DFT results

[HSE06] Ag2BaSe3SnTe (P1, No. 1), Hg atom occupying an Ag lattice site (Hg_Ag) (site 1 of 2), site fraction 1/8 (remark: doubtful: it includes the strain energy of another functional's geometry): substitution energy E_sub = 0.94 eV
[TM] AcHO (F-43m, No. 216), (1 1 0) slab, 8.3 Å thick film: VBM depth below vacuum = 4.19 eV
[MACE-MPA-0 (machine-learned potential)] Cu3Mg2Si (P6_3/mmc, No. 194): formation energy = -0.23 eV/atom
[PET-OMAD-S (machine-learned potential)] CGe2Si (Pm, No. 6), neutral C interstitial (C_i), 24-atom cell, μ_i = μ_i(pure element): formation energy E_f = 2.80 eV
[r2SCAN] TmSeO3Cl (Pnma), (010) surface, 6.9 Å film: net magnetic moment μ = 0.33 μ_B/atom
[PBEsol] Au3Sb (Pmmn, No. 59): electronic density of states near the Fermi level (within about 0.4 eV) = 0.349 states/eV per atom
[PET-OMAD-S (machine-learned potential)] AuClCsRb (R3m, No. 160), (11-20) slab, 12.0 Å thick film: E_surf = 0.18 J/m2
[PBEsol] Co2Ge3O8 (C2/m, No. 12), Sn atom occupying a Ge lattice site (Sn_Ge) (site 2 of 2), site fraction 1/6: total magnetic moment per cell = 12 Bohr magnetons, maximum site-projected spin moment = 2.476 Bohr magnetons
[HSE06] Ag8Al (I4/mmm, No. 139), (0 0 1) slab, 6.1 Å thick film: work function = 4.22 eV
[r2SCAN] PoY (Fm-3m, No. 225): electronic density of states near the Fermi level (within about 0.2 eV) = 0.671 states/eV per atom, Fermi velocity averaged over the Fermi surface = 6.998 10⁵ m/s
[r2SCAN] CdZn3O4 (P21): a-axis lattice constant = 5.731 Å, b = 5.523 Å, unit-cell parameter c = 6.718 Å
[HISS] Bi4Sc5Se (I4/mmm, No. 139), (1 1 0) slab, 11.7 Å thick film: computed energy gap = 0.00 eV
[r²SCAN+D3(BJ)] Hf2PSSe (P1, No. 1): ρ_calc = 7.886 g/cm3, mean distance to the closest neighbouring atom = 2.567 Å, a-axis lattice constant = 6.333 Å, b = 6.333 Å, unit-cell parameter c = 9.311 Å, average distance d_avg from Se to the 3 nearest atoms = 2.654 Å
[r²SCAN+SOC] Ag2PdY3 (P-3m1, No. 164), (11-20) slab, 10.0 Å thick film (remark: doubtful: it includes the strain energy of another functional's geometry): E_surf = 1.06 J/m2
[HSE06] CoNi3Ge2Si2 (Amm2): electronic density of states near the Fermi level (within about 0.4 eV) = 0.146 states/eV per atom
[PBEsol+D3(BJ)] AgAlMg2S4 (I-42m, No. 121) (remark: doubtful: it includes the strain energy of another functional's geometry): formation energy = -1.16 eV/atom
[r²SCAN+rVV10] MgZn2-type HfMn2, vanadium atom occupying a Hf lattice site, site fraction 1/12 (remark: doubtful): electronic density of states near the Fermi level (within about 0.4 eV) = 0.815 states/eV per atom, spin polarization near the Fermi level = 28.69 %, total magnetic moment per cell = 25.8 Bohr magnetons, maximum site-projected spin moment = 2.276 Bohr magnetons
[LDA] τ-B6Co23, Sb atom occupying a Co lattice site (Sb_Co) (next to 3 B), site fraction 1/23: electronic density of states near the Fermi level (within about 0.4 eV) = 1.180 states/eV per atom, spin polarization near the Fermi level = -47.52 %, total magnetic moment per cell = 24.31 Bohr magnetons, maximum site-projected spin moment = 1.883 Bohr magnetons
[r2SCAN] C5Nb4V (C2/m, No. 12), (1 1 0) slab, 11.8 Å thick film: E_surf = 3.12 J/m2
[PET-MAD-S 1.6 (machine-learned potential)] As2LaMg2 (P-3m1, No. 164), (11-20) slab, 10.9 Å thick film: E_surf = 0.96 J/m2
[r²SCAN+D3(BJ)] InP (indium(III) phosphide) (P4_2/mnm, No. 136): formation energy = -0.29 eV/atom [experiment: InP (F-43m): formation enthalpy = -88.7 kJ/mol (298 K)]
[r2SCAN] Ni3Si (trinickel silicide) (Pm-3m, No. 221), Pb atom occupying a Si lattice site (Pb_Si), site fraction 1/8: a-axis lattice constant = 3.505 Å, mean dopant-site bond length (CN = 12) = 2.590 Å, relative change in volume per atom = 3.577 %
[MACE-MPA-0 (machine-learned potential)] AlCu4Zn (C2/m, No. 12), (0 1 0) slab, 3.5 Å thick film: E_surf = 1.40 J/m2
[AM05] LiLa2FeO6 (R-3) (remark: not the ground state): maximum site-projected spin moment = 2.269 Bohr magnetons
[HISS] GaN6Sc5 (Pmmm, No. 47): computed maximum gap around the Fermi energy = 1.949 eV, computed energy gap between occupied and unoccupied states = 1.949 eV
[rVV10] GaS (gallium(II) sulfide) (R-3m, No. 166), Al atom occupying a S lattice site (Al_S), site fraction 1/26: total magnetic moment per cell = 1 Bohr magnetons, maximum site-projected spin moment = 0.132 Bohr magnetons
[MS-B86bl] In2Sn (C2/m, No. 12), (1 0 0) slab, 10.0 Å thick film (remark: doubtful): electronic density of states near the Fermi level (within about 0.2 eV) = 0.455 states/eV per atom
[EV93] MgMoO6Te (P2_12_12, No. 18), 2D slab, number of layers: 2: m_e* = 1.26 m0
[r2SCAN] ClFr2H (R-3m, No. 166): computed min. direct gap = 3.373 eV
[AM05] PtNi2B (Cmcm) (remark: doubtful: it includes the strain energy of another functional's geometry): formation energy = -0.30 eV/atom
[TASK] SnZrCl6 (R-3), neutral Zr vacancy, 32-atom cell (remark: doubtful): total magnetic moment per cell = 1.973 Bohr magnetons
[PBEsol] AlBaHSi (P3m1, No. 156): computed energy gap = 0.62 eV